Computed values

Task: estimate the r²SCAN result for orthorhombic AuVNb (space group #65).
Answer: compression modulus 188 GPa

Q: What does PET-OMAD-S (machine-learned potential) give for hexagonal AlY<sub>6</sub>Sb<sub>2</sub> (space group #189)?
A: The compression modulus is 56 GPa.

Task: estimate the PET-OMat-S (machine-learned potential) result for orthorhombic AuBa<sub>2</sub>Se (space group #59).
Answer: compression modulus 29 GPa

Task: estimate the MACE-MPA-0 (machine-learned potential) result for hexagonal InCuGd (space group #189).
Answer: compression modulus 70 GPa

Task: estimate the MACE-MPA-0 (machine-learned potential) result for Lu2Sc2InN5 (space group C2).
Answer: compression modulus 189 GPa

Q: What does MACE-MPA-0 (machine-learned potential) give for monoclinic Sc<sub>5</sub>CO<sub>5</sub> (space group #12)?
A: The compression modulus is 157 GPa.

Task: estimate the SevenNet-l3i5 (machine-learned potential) result for orthorhombic Zn<sub>3</sub>Ni<sub>2</sub>Sr (space group #63).
Answer: compression modulus 76 GPa

Task: estimate the PBEsol result for tetragonal HgAg<sub>2</sub>GeTe<sub>4</sub> (space group #121).
Answer: compression modulus 47 GPa

Task: estimate the r²SCAN result for monoclinic AuAgRb<sub>2</sub>Cs<sub>2</sub>P<sub>2</sub> (space group #5).
Answer: compression modulus 21 GPa

Task: estimate the PET-MAD-S 1.6 (machine-learned potential) result for tetragonal RhLa<sub>3</sub>Se<sub>2</sub> (space group #139).
Answer: compression modulus 64 GPa

Task: estimate the PET-OMat-S (machine-learned potential) result for MnFe2Ni (space group P4mm).
Answer: compression modulus 89 GPa

Task: estimate the PBEsol result for orthorhombic Ir<sub>7</sub>Co<sub>5</sub> (space group #65).
Answer: compression modulus 307 GPa